{"compound": "H-covered Si(111)", "system": "reaction Si3H8(g) + H* → Si2H5* + SiH4(g) (exchange with a surface group; the molecule's Si atom gives one of its own H atoms to the leaving group, and takes the surface's) at a surface Si atom, 1.15 nm² cell", "method": "r²SCAN+rVV10", "remark": "not checked against measurements", "reactant adsorption energy (negative if bound) [eV]": -0.28, "reaction energy from separated reactants to separated products [eV]": -0.36, "reaction energy ΔE from non-interacting reactants to adsorbed products, desorption not included [eV]": -0.53, "desorption energy of the gas-phase product [eV]": 0.17}
{"compound": "amorphous SiO2 with 4.1 OH per nm²", "system": "etch step (*O)3SiF + MeOH(g) → (*O)2SiF(OCH3) + *OH (MeOH breaking the Si-O back bond), at the Si that starts bonded to F at 1.58, O at 1.60, O at 1.61 and O at 1.63 Å, whose 1.63 Å bond breaks, 1.45 nm² cell", "method": "RPBE//r²SCAN+rVV10", "remark": "not checked against measurements; one patch of a glass that a learned potential made; one site of one small amorphous model; the reference surface relaxed to a lower form; the surface is metastable, as it has a lower form", "reactant adsorption energy (negative if bound) [eV]": -0.08, "E_rxn (product minus isolated reactants) [eV]": -0.81}